Simulation summary

* MgAl2Se2Te2 (space group C2): PET-OMat-S+D3(BJ) (machine-learned potential) Hill-averaged shear modulus G_H 17.34 GPa, isotropic Young's modulus in the Voigt–Reuss–Hill (VRH) scheme 44.45 GPa, maximum zone-centre vibrational frequency of the computational cell 356.4 cm^-1, Poisson's ratio (Voigt–Reuss–Hill average) 0.282, polycrystalline longitudinal elastic wave velocity v_l 3.706 km/s, isotropic aggregate V_S 2.044 km/s
* MnCuGa (space group P-62m, No. 189): PET-OMat-S (machine-learned potential) Hill-averaged shear modulus G_H 56.98 GPa, isotropic Young's modulus in the Voigt–Reuss–Hill (VRH) scheme 143.5 GPa, C11 194.6 GPa, C12 64.49 GPa, C13 64.02 GPa, C33 135.0 GPa
* Ca3Pd4Sn2 (space group C2/m, No. 12): DFT (PBEsol) Hill-averaged shear modulus G_H 26.73 GPa, isotropic Young's modulus in the Voigt–Reuss–Hill (VRH) scheme 70.96 GPa, Poisson's ratio (Voigt–Reuss–Hill average) 0.327, polycrystalline longitudinal elastic wave velocity v_l 3.989 km/s, isotropic aggregate V_S 2.021 km/s, elastic-constant Debye temperature T_D 240.4 K
* ordered Hf0.8Zr0.2S0.2Se1.8 (space group Cm, No. 8): PET-MAD-S 1.6+D3(BJ) (machine-learned potential) Hill-averaged shear modulus G_H 22.74 GPa, isotropic Young's modulus in the Voigt–Reuss–Hill (VRH) scheme 55.89 GPa, maximum zone-centre vibrational frequency of the computational cell 299.0 cm^-1, ΔH_mix relative to Hf5SSe9 (Cm) and Zr5SSe9 (Cm) 0.802 meV atom⁻¹, Poisson's ratio (Voigt–Reuss–Hill average) 0.229
* cubic SrSnO3 (space group Pm-3m): MACE-MPA-0+D3(BJ) (machine-learned potential) Hill-averaged shear modulus G_H 89.09 GPa, isotropic Young's modulus in the Voigt–Reuss–Hill (VRH) scheme 222.5 GPa, C11 292.9 GPa, C12 75.21 GPa, C44 77.90 GPa, Poisson's ratio (Voigt–Reuss–Hill average) 0.249
* LiRuO3 (space group C2/m, No. 12): MACE-MPA-0 (machine-learned potential) Hill-averaged shear modulus G_H 31.96 GPa, isotropic Young's modulus in the Voigt–Reuss–Hill (VRH) scheme 83.09 GPa, Poisson's ratio (Voigt–Reuss–Hill average) 0.300, polycrystalline longitudinal elastic wave velocity v_l 4.849 km/s, isotropic aggregate V_S 2.593 km/s, elastic-constant Debye temperature T_D 388.9 K
* Rb2PdH2 (space group I4/mmm, No. 139): HSE06 hybrid DFT Hill-averaged shear modulus G_H 8.12 GPa, isotropic Young's modulus in the Voigt–Reuss–Hill (VRH) scheme 20.70 GPa, C11 28.55 GPa, C12 10.37 GPa, C13 7.03 GPa, C33 31.86 GPa
* Al3AsP2 (space group Cc, No. 9): MACE-MPA-0 (machine-learned potential) Hill-averaged shear modulus G_H 42.50 GPa, isotropic Young's modulus in the Voigt–Reuss–Hill (VRH) scheme 110.8 GPa, maximum zone-centre vibrational frequency of the computational cell 409.0 cm^-1, ΔH_mix relative to AlAs (F-43m) and AlP (F-43m) 0.351 meV atom⁻¹, Poisson's ratio (Voigt–Reuss–Hill average) 0.303, Vickers hardness (empirical model) 6.417 GPa
* ordered Cs0.5Rb0.5NaSe0.5S0.5 (space group Imm2, No. 44): MACE-MPA-0 (machine-learned potential) Hill-averaged shear modulus G_H 11.04 GPa, isotropic Young's modulus in the Voigt–Reuss–Hill (VRH) scheme 28.29 GPa, maximum zone-centre vibrational frequency of the computational cell 205.7 cm^-1, ΔH_mix relative to CsRbNa2S2 (P4mm) and CsRbNa2Se2 (P4mm) 3.010 meV atom⁻¹, Poisson's ratio (Voigt–Reuss–Hill average) 0.281, polycrystalline longitudinal elastic wave velocity v_l 3.321 km/s
* ScFeSi (space group P4/nmm, No. 129): PET-OMat-S (machine-learned potential) Hill-averaged shear modulus G_H 55.03 GPa, isotropic Young's modulus in the Voigt–Reuss–Hill (VRH) scheme 141.2 GPa, C11 191.3 GPa, C12 59.94 GPa, C13 80.42 GPa, C33 153.6 GPa
* BaSrNiPtPb6 (space group Amm2, No. 38): PET-OMat-S (machine-learned potential) Hill-averaged shear modulus G_H 13.07 GPa, isotropic Young's modulus in the Voigt–Reuss–Hill (VRH) scheme 35.87 GPa, maximum zone-centre vibrational frequency of the computational cell 177.3 cm^-1, ΔH_mix relative to BaSrPt2Pb6 (Amm2) and BaSrNi2Pb6 (Amm2) 0.644 meV atom⁻¹, Poisson's ratio (Voigt–Reuss–Hill average) 0.372, polycrystalline longitudinal elastic wave velocity v_l 2.576 km/s
* Ta2NbSbO10 (space group Pm, No. 6): DFT (PBEsol) Hill-averaged shear modulus G_H 22.87 GPa, isotropic Young's modulus in the Voigt–Reuss–Hill (VRH) scheme 52.74 GPa, maximum zone-centre vibrational frequency of the computational cell 981.2 cm^-1, Poisson's ratio (Voigt–Reuss–Hill average) 0.153, polycrystalline longitudinal elastic wave velocity v_l 3.249 km/s, isotropic aggregate V_S 2.079 km/s
* Co2Ag (space group P-3m1, No. 164): EAM (force field) Hill-averaged shear modulus G_H 50.24 GPa, isotropic Young's modulus in the Voigt–Reuss–Hill (VRH) scheme 135.6 GPa, C11 217.7 GPa, C12 127.7 GPa, C13 101.8 GPa, C33 252.3 GPa
* Mo3MnAl2C2 (space group P3m1, No. 156): PET-OMat-S (machine-learned potential) Hill-averaged shear modulus G_H 93.80 GPa, isotropic Young's modulus in the Voigt–Reuss–Hill (VRH) scheme 238.5 GPa, C11 280.6 GPa, C12 83.71 GPa, C13 140.5 GPa, C33 282.2 GPa
* ordered BeSiAs0.5P1.5 (space group C2, No. 5): MACE-MPA-0+D3(BJ) (machine-learned potential) Hill-averaged shear modulus G_H 55.30 GPa, isotropic Young's modulus in the Voigt–Reuss–Hill (VRH) scheme 141.0 GPa, maximum zone-centre vibrational frequency of the computational cell 592.5 cm^-1, ΔH_mix relative to BeSiP2 (I-42d) and BeSiAs2 (I-42d) 0.716 meV atom⁻¹, Poisson's ratio (Voigt–Reuss–Hill average) 0.275, polycrystalline longitudinal elastic wave velocity v_l 7.686 km/s
* LaPdGe2Si (space group I4mm, No. 107): PET-OMAD-S (machine-learned potential) Hill-averaged shear modulus G_H 35.59 GPa, isotropic Young's modulus in the Voigt–Reuss–Hill (VRH) scheme 95.29 GPa, C11 135.8 GPa, C12 80.15 GPa, C13 75.06 GPa, C33 154.1 GPa
* TaMo2N3 (space group P-31m, No. 162): PET-MAD-S 1.6 (machine-learned potential) Hill-averaged shear modulus G_H 169.2 GPa, isotropic Young's modulus in the Voigt–Reuss–Hill (VRH) scheme 423.7 GPa, C11 435.1 GPa, C12 183.2 GPa, C13 196.8 GPa, C33 557.0 GPa
* ordered TiSi1.25Ge0.75 (space group Cm, No. 8): PET-OMat-S (machine-learned potential) Hill-averaged shear modulus G_H 76.82 GPa, isotropic Young's modulus in the Voigt–Reuss–Hill (VRH) scheme 189.2 GPa, ΔH_mix relative to TiSi2 (Cmcm) and TiGe2 (Cmcm) 21.28 meV atom⁻¹, Poisson's ratio (Voigt–Reuss–Hill average) 0.231, polycrystalline longitudinal elastic wave velocity v_l 6.609 km/s, isotropic aggregate V_S 3.907 km/s
* Zr2IrPtSi2 (space group Pmn21, No. 31): MACE-MPA-0 (machine-learned potential) Hill-averaged shear modulus G_H 99.38 GPa, isotropic Young's modulus in the Voigt–Reuss–Hill (VRH) scheme 254.5 GPa, Poisson's ratio (Voigt–Reuss–Hill average) 0.281, polycrystalline longitudinal elastic wave velocity v_l 5.559 km/s, isotropic aggregate V_S 3.070 km/s, elastic-constant Debye temperature T_D 400.6 K
* VRu3Si2 (space group P4/mmm, No. 123): MACE-MPA-0 (machine-learned potential) Hill-averaged shear modulus G_H 110.1 GPa, isotropic Young's modulus in the Voigt–Reuss–Hill (VRH) scheme 291.9 GPa, C11 483.7 GPa, C12 191.1 GPa, C13 224.8 GPa, C33 310.4 GPa
* W3Se3S2Te (space group Cm): PET-OMat-S+D3(BJ) (machine-learned potential) Hill-averaged shear modulus G_H 34.59 GPa, isotropic Young's modulus in the Voigt–Reuss–Hill (VRH) scheme 85.72 GPa, maximum zone-centre vibrational frequency of the computational cell 399.2 cm^-1, ΔH_mix relative to W3S5Te (Cm) and W3Se5Te (Cm) 5.493 meV atom⁻¹, Poisson's ratio (Voigt–Reuss–Hill average) 0.239
* V4MnAl (space group P4/mmm, No. 123): PET-OMat-S (machine-learned potential) Hill-averaged shear modulus G_H 58.88 GPa, isotropic Young's modulus in the Voigt–Reuss–Hill (VRH) scheme 158.6 GPa, C11 236.3 GPa, C12 146.0 GPa, C13 144.4 GPa, C33 211.7 GPa
* Mg4FeRh5 (space group P4/mmm, No. 123): MACE-MPA-0 (machine-learned potential) Hill-averaged shear modulus G_H 63.30 GPa, isotropic Young's modulus in the Voigt–Reuss–Hill (VRH) scheme 162.3 GPa, C11 197.4 GPa, C12 91.18 GPa, C13 93.10 GPa, C33 169.9 GPa
* YAgTe2 (space group P-421m, No. 113): BEEF-vdW Hill-averaged shear modulus G_H 19.60 GPa, isotropic Young's modulus in the Voigt–Reuss–Hill (VRH) scheme 50.45 GPa, C11 57.98 GPa, C12 27.69 GPa, C13 32.12 GPa, C33 54.73 GPa